Within a mean-field microkinetic model on r²SCAN+rVV10//rev-vdW-DF2 (worse than guessing on published processes), Ir growth on Ir(100) by thermal ALD with sequential exposures to Ir(hexafluoroacetylacetonate)(CO)2 and H2O (doses: 10 Pa for 2 s then 100 Pa for 10 s, with 5 s purges, hfac: hexafluoroacetylacetonate) (remark: this model missed its lab check; the model has no sink for the precursor's carbon, so any that stays limits growth; no growth of Ir, with solid C favoured; that may be false, as this functional puts deposition too far uphill) is found to have a net growth per cycle (GPC) of Ir at 100 °C of 0.015 atoms/nm².